Simulation summary

m-zirconia, N at the O position complexed with Sr at the Zr position, charge -1, on the O site with 3 Zr at 2.05 to 2.16 Å, atom: N with 1 O at 1.53 Å, 3 Zr at 2.08 to 2.53 Å and 1 Sr at 2.68 Å, part of the defect | HSE06 ΔSCF on r2SCAN geometries (remark: such values missed their lab check) | ΔE_B(N 1s) relative to N_O (q = -1) 2.63 eV
pristine Ru(0001) slab, band of the wag of CH2 bonded to three Ru (one mode per cell) at the reacting site after the step Me* → CH2* + H* (earlier: Me is adsorbed alone), 1.0 nm² per periodic cell | rev-vdW-DF2 (remark: such values missed their lab check in r2SCAN+rVV10; the product may have lower forms) | ω_harm 675 1/cm
SiCl4* → SiCl3* + Cl* reaction on PF3-precovered (3.1 PF3/nm²) RuSi(110) of CsCl type with Ru/Si termination, slab cell with a surface area of 0.97 nm² | harmonic transition-state theory on RPBE//rev-vdW-DF2 (remark: DFT didn't follow the whole path; may be too fast, as any rise to the separated fragments isn't counted; the reactant is unbound in this method, so this means little) | log10 of the forward rate coefficient in s⁻¹ at 200 °C -10.1 | log10 of the forward rate coefficient in s⁻¹ at 300 °C -6.2 | log10 of the forward rate coefficient in s⁻¹ at 400 °C -3.5
alpha-Al2O3 in R-3c, Ta on Al's site, net spin 2 μB at charge 0 and 3 μB at charge -1 | r²SCAN (remark: such barriers missed their lab check, and real ones can be far lower) | classical activation energy for electron capture at charge 0, from the CC diagram 0.00 eV | E_b (Marcus), electron capture, q = 0 0.00 eV
the gas-phase protolysis Sc(Me-amd)Cp2 + HCl → Sc(Me-amd)CpCl + CpH, Me-amd: N,N'-dimethylacetamidinate | PW6B95-D3(BJ)//ωB97X-D3(BJ) (remark: the same calculation in ωB97M-V missed its lab check on activation energies; a lower saddle may exist) | activation enthalpy ΔH‡ at 298 K for the singlet pathway from isolated reactants 28.9 kJ mol⁻¹
indium zinc oxide (amorphous, 2 In per 1 Zn), O atom (of a hydroxyl; neighbours In at 2.19 Å (which has 6 O), In at 2.22 Å (6 O), In at 2.25 Å (6 O); H at 1.012 Å; 1.01 Å from the defect) at interstitial H (charge +1; as a hydroxyl; nearest metals In at 2.6 Å, In at 2.7 Å, In at 2.8 Å, In at 2.9 Å and In at 3.0 Å) | LAK ΔSCF on r2SCAN geometries (remark: a learned potential made the glass; without the cell's charged background, about 0.2 eV higher per unit of positive charge) | E_B(O 1s) − ⟨E_B(O 1s, defect-free film)⟩ 1.35 eV
InGaZnO4 (amorphous), Zn atom (neighbours O at 1.94 and 2.01 Å; H at 1.61 Å; nearest metal Ga at 2.76 Å; 1.61 Å from the defect) at an O vacancy with one H 2.2 Å away (charge -1; as H on metal; the missing O was bonded to 1 Ga and 2 Zn; the metals nearest to the vacant site are Zn at 1.6 Å, Ga at 1.7 Å, Zn at 1.7 Å, Zn at 2.7 Å and Zn at 3.3 Å) | r²SCAN (remark: such values missed their lab check; a learned potential made the glass; it may ionize in a larger cell; metals trap two of the electrons, and in HSE06 such forms are almost never as stable as charge +1) | electric quadrupole interaction constant C_Q(⁶⁷Zn) 23.2 MHz | η (EFG) 0.79
diamond(100)-(2×1), with one H on each dimer atom, after adsorbing 15.8 O per nm², reaction H2O(g) → O(surface) + H2(g), 1.01 nm² slab cell | RPBE//r2SCAN+rVV10 (remark: r2SCAN+rVV10 missed its lab check on metals) | avg. reaction energy, zero to current coverage 1.17 eV
beta-silicon nitride in P63/m, Pb at the Si position, charge -1, spin 1/2, about Cs symmetry, nucleus: Si with 4 N at 1.70 to 1.73 Å, 5.89 Å from the atom with the most spin, mean of 2 alike | DD-PBE0 on HSE06 geometries (remark: this charge is never the stable one) | net spin within the atom's Voronoi cell 0.003 electrons
non-crystalline In–Ga–Zn oxide with [In]:[Ga]:[Zn] = 1:4:1, Zn atom (bonded to 5 O at 1.99 to 2.29 Å), no defects, quench #6 | r²SCAN (remark: such values missed their lab check; a learned potential made the glass) | electric quadrupole interaction constant C_Q(⁶⁷Zn) 15.4 MHz | η (EFG) 0.62
ordered Hf0.5Zr0.5O2 in Pc, Al at the Zr position complexed with Ta at the Hf position, ferroelectric orthorhombic phase with alternating (001) planes of Hf and Zr, q = 0 | r²SCAN (remark: such values missed their lab check) | initial-state O 1s BE shift vs. pristine bulk (one atom, 2.8 Å from defect center) 0.04 eV | initial-state O 1s BE shift vs. pristine bulk (one atom, 3.2 Å from defect center) -0.01 eV | initial-state O 1s BE shift vs. pristine bulk (one atom, 3.3 Å from defect center) -0.23 eV | initial-state O 1s BE shift vs. pristine bulk (one atom, 3.7 Å from defect center) -0.21 eV | initial-state O 1s core-level binding-energy shift relative to the perfect crystal (single atom 3.9 Å from the defect center, lower value of the 2 inequivalent sites at that distance) -0.15 eV | O 1s BE shift vs. defect-free bulk in the initial-state approximation (single atom 3.9 Å from the defect centre, higher-valued of 2 environments at this distance) 0.34 eV
CdTe in F-43m, in shear on (111) along [-1-12], other stresses relaxed | HSE06 on r2SCAN geometries (remark: the same calculation in r2SCAN missed its lab check; in r2SCAN an instability sets in before the peak) | τ_ideal (est. at r2SCAN γ_peak) 4.53 GPa
amorphous HfO2 layer between (001)-oriented TaN electrodes with an additional 4.8 oxygen atoms per square nanometre, Hf atom (bonded to 6 O at 1.98 to 2.28 Å; bonded to the added O; 3.0 Å into the amorphous HfO2 from the electrode's outer plane) at interstitial O (1.9 Å into the amorphous HfO2 from the electrode's outer plane) in a stack | LAK ΔSCF on r2SCAN geometries (remark: atoms' shifts narrowly missed their lab check; one small model of the interface; the stack has a lower, rebuilt form; includes a wider rearrangement of the stack; a final state screened by an electron from the metal, up to 1 eV under the poorly screened one; the oxide's binding energies are probably too high) | Fermi-referenced Hf 4f binding energy of the solid minus the vacuum-referenced value for HfF4 gas -8.02 eV
amorphous phase of Hf2Si2O5N2, reaction Si-N + HCl → Si-Cl + H-N of one molecule with one Si-N bond, one site selected as typical, initial bond length 1.72 Å, attacked Si linked to 2 O and 2 N, leaving-group N to 3 Si at 109° and 128° to the bond being broken | r2SCAN on r2SCAN+rVV10 geometries (remark: barely checked against measurements; a learned potential made the glass; other bonds change too; probably about 0.2 eV too low, to judge by coupled cluster on molecules; the search is unsure in glasses with a metal; includes the molecule's move from another atom, where it may react more easily; the attacked bond doesn't fully break) | activation energy E_a from the lowest-energy pre-reaction state at the bond 0.19 eV
attack of aqueous F⁻, accompanied by NH4⁺, on SiGe (modeled by the Ge(SiH3)2(OH)-SiH3 cluster) with rupture of the Ge–Si bond, 3 more waters included explicitly, 1 mol dm⁻³ etchant with its components already associated, proceeds directly with no adduct | PBE0-D3(BJ)/SMD//B3LYP-D4 (remark: this method missed its lab check; the change with temperature is unreliable; rough, as its top isn't a saddle; ωB97M-V's barriers for Ge and SiGe are far above those from measured etch rates) | decadic logarithm of the Eyring–Polanyi rate per bond in s⁻¹ at 80 °C with the pre-formed etchant complex at 1 mol dm⁻³ -10.5
reaction Pt(CH3)3Cp(g) + 2 CH3CH2OH(g) → Pt(s) + CpH(g) + 2 CH3CHO(g) + 3 CH4(g) | ωB97M-V with measured sublimation enthalpies (remark: this method missed its lab check) | 298 K reaction enthalpy -2.26 eV
hydrogen-terminated silicon (100)-(2×1) with one hydrogen atom at each end of every dimer, band of the C-C stretch of CH3 bonded to C (mixed with the rock of CH3 bonded to C; the highest in wavenumber of 3 such; one mode per cell) at the reacting site after the step Si-H* + Hf(NEtMe)4 → Si-Hf(NEtMe)3* + HNEtMe, 1.2 nm² per periodic cell | rev-vdW-DF2 (remark: the product may have lower forms) | average length of the stretching bonds 1.531 Å
amorphous In-Ga-Zn oxide (In:Ga:Zn = 2:1:3), O atom (bonded to 1 In and 3 Zn; 2.93 Å from the defect) at an O vacancy with one H 2.6 Å away (charge -1; as H on metal; the missing O was bonded to 3 In and 1 Zn; the metals nearest to the vacant site are In at 1.8 Å, Zn at 2.3 Å, In at 2.3 Å, In at 2.6 Å and Zn at 2.8 Å) | r²SCAN (remark: such values missed their lab check; a learned potential made the glass; it may ionize in a larger cell; metals trap two of the electrons, and in HSE06 such forms are almost never as stable as charge +1; the sign means little, as η is near 1) | NQCC C_Q for ¹⁷O 2.35 MHz | η (EFG) 0.90
polar orthorhombic hafnium oxide in Pca21, Mg at the Hf position, spin state with total moment 1 μB for defect charge -1 and 0 μB for defect charge -2 | HSE06 + one-dimensional multiphonon theory (remark: one charge is never the lowest (negative U); from an extrapolated curve; near or past the s-wave limit, so it only shows fast capture; such values missed their lab check badly, and real capture can be far faster) | σ_p(T = 300 K) for direct multiphonon capture of a hole at a defect of charge -2 7e-13 cm² | σ_p(T = 150 K) for direct multiphonon capture of a hole at a defect of charge -2 1.6e-12 cm² | σ_p(T = 450 K) for direct multiphonon capture of a hole at a defect of charge -2 4.1e-13 cm² | C_p (300 K, direct multiphonon capture, defect charge q = -2 before capture) 4.4e-06 cm³/s | local Arrhenius activation energy of the cross-section for capturing a hole at charge -2, near 300 K -0.03 eV
hydrogenated amorphous silicon, with 10% H (modelled as H12Si108), reaction Si-H + HCl → Si-Cl + H2 of one molecule with one Si-H bond, at one 1.5 Å bond picked for a low product, with the attacked Si bonded to 1 H and 3 Si, and the leaving H to 1 Si, at the transition state | r2SCAN+rVV10 (remark: a learned potential made the glass) | Bader atomic charge Q of the attacked silicon centre 0.17 e | Bader charge q(H) of the leaving atom -0.34 e | net atomic charge of the molecule's Cl from Bader analysis -0.64 e | AIM charge on the hydrogen atom being transferred 0.21 e
formation of NiH(CH3)Cl2 from NiCl2 and CH4 by gas-phase oxidative addition | ωB97X-V (remark: a species has a lower, rearranged form) | carbon–hydrogen distance across the broken bond in the product 2.13 Å | Mayer bond order of the broken C-H bond in the product 0.08 | newly formed Ni–C bond distance in the product 1.90 Å | Ni-C Mayer BO (bond formed, product) 0.91 | newly formed Ni–H bond distance in the product 1.39 Å | Ni-H Mayer BO (bond formed, product) 0.82
bixbyite indium oxide in Ia-3, N at the O position complexed with Zn at the In position, charge +1, spin 1/2, on the In site with 6 O at a mean 2.19 Å, about C1 symmetry, nucleus: In with 5 O at 2.12 to 2.24 Å and 1 N at 2.29 Å, 2.29 Å from the atom with the most spin | HSE06 (remark: the sign means little, as η is near 1) | NQCC of ¹¹⁵In -111 MHz | quadrupole asymmetry parameter 0.98
a free-standing (100) film of 6 cation layers cut from polar orthorhombic (Pca21) Hf0.5Zr0.5O2, polar axis c, Hf and Zr in alternate planes, 1×2 cell, bare, doped with 1 Zn for Hf and 1 O vacancy per 51 Å² cell, dopants in the second cation layer at the face with the lower vacuum level before doping | r2SCAN on r2SCAN+rVV10 geometries (remark: not checked against measurements) | Zn incorporation energy (source: wurtzite ZnO, sink: monoclinic HfO2) 1.030 eV per Zn | vacuum-level offset relative to its undoped value (high-E_vac face minus low-E_vac face, labelled prior to doping) -0.40 eV
oxygen vacancy with incorporated nitrogen near the interface between amorphous HfO2 and the amorphous InGa3Zn2O8 beneath it, a-HfO2 side of interface 1, d = 2.0 Å | HISS (remark: one site in one model; the defect moves or rebonds away from this site; includes a wider rearrangement of the stack; the same calculation in HSE06 missed its lab check) | +5/+4 CTL referenced to the VBM of amorphous InGa3Zn2O8 2.31 eV
polar orthorhombic Hf0.5Zr0.5O2 (space group 29) with cation-site Be at 3.12% and compensating O vacancies on 1.56% of the O sublattice, (001) epitaxial film, biaxial strain of +2%, alloy modelled by one Zr16Hf15BeO63 SQS, spatially uniform switching by oxygen transit through the metal planes, via Pbcm | r2SCAN+rVV10 (remark: not checked against measurements) | ferroelectric switching barrier 148.5 meV per formula unit | reaction energy of polarization switching, E_final − E_initial, without dopant rearrangement 0.5 meV per formula unit | spontaneous polarisation along c, taken as half the switched charge 73.6 μC cm⁻²
AlHCl2 adsorbed on Al/Cu-terminated θ-CuAl2(101) | rev-vdW-DF2 | adsorption zero-point energy difference, adsorbed minus free state 0.03 eV | net QTAIM charge on the adsorbate -0.45 e | adsorption-induced work function shift Δφ for a surface area of 1.41 nm² per adsorbate 0.43 eV | highest harmonic vibrational frequency of the adsorbate 1300 1/cm
otherwise clean Si(001)-(2×1) surface whose top layer is Ge, reaction SbH* → Sb* + H* (decomposition of an adsorbed fragment; the group's H moves to a surface Ge atom that is bonded to its site) bridging neighbouring atoms of two dimers in one row (Ge and Ge), A_cell = 2.36 nm² | HSE06-D3(BJ)//r2SCAN+rVV10 (remark: a state with two lone dangling bonds may have a lower, spin-polarized form; its k-points omit Γ, so the gap may be too wide) | calculated E_LUMO − E_HOMO of the thin slab with the products on the surface (surface states counted) 0.91 eV
gaseous MoSCl, name: chlorosulfidomolybdenum | G0W0@ωB97X-D3(BJ)//ωB97X-D3(BJ) (remark: not checked against measurements) | ionization energy of occupied level 1, counted from the highest, degenerate levels grouped 8.7 eV | ionization energy of occupied level 2, counted from the highest, degenerate levels grouped 9.7 eV | ionization energy of occupied level 3, counted from the highest, degenerate levels grouped 10.5 eV | ionization energy of occupied level 4, counted from the highest, degenerate levels grouped 10.8 eV | ionization energy of occupied level 5, counted from the highest, degenerate levels grouped 10.8 eV | ionization energy of occupied level 6, counted from the highest, degenerate levels grouped 11.0 eV
C-on-Ga substitution close to the Al2O3/GaN(0001) heterointerface, 3.3 Å inside GaN from interface 1, Al2O3/GaN on the (0001) Ga face | r²SCAN (remark: one site in one model; a metastable level in HSE06; includes a wider rearrangement of the stack; involves a charge at which the stack's own anions bond to each other; an unsure charge correction; the same calculation in HSE06 missed its lab check) | energy of the +3/+2 transition level relative to the valence-band edge of GaN 1.58 eV
polar orthorhombic HfO2 (space group 29) with cation-site Y at 12.5% and compensating O vacancies on 3.12% of the O sublattice, (001) film, -2% biaxial strain, Hf28Y4O62 SQS cell, homogeneous polarization switching via the tetragonal phase | r2SCAN+rVV10 (remark: this method missed its lab check; real films switch at far lower fields) | intrinsic coercive field from max. dE/dP along the path, forward switching 8.7 MV/cm | intrinsic coercive field from the maximum slope of the switching path, backward 4.1 MV/cm
single Ti atom adsorbed on Ni(100) | RPBE | d_TS(ad–Ni), shortest, lowest-barrier hop 2.12 Å | elevation above the unadsorbed surface's outermost atom at the activated state of the easiest hop 1.52 Å | Bader charge at the transition state of the lowest-barrier hop 1.04 e | absolute Hirshfeld spin moment of the adatom at the saddle point of the easiest hop 0.60 Bohr magnetons
copper (Cu) in Fm-3m, ordered Pd-for-Cu substitution (1 per 16 Cu sites), Cu15Pd (neutral, Im-3m), loaded in tension along [110] with the transverse and shear stresses relaxed | PBEsol (remark: not checked against measurements; earlier instabilities weren't tested; too small to tell from the k-mesh's error) | Δσ_ideal/σ_ideal(pure host) -1.9 %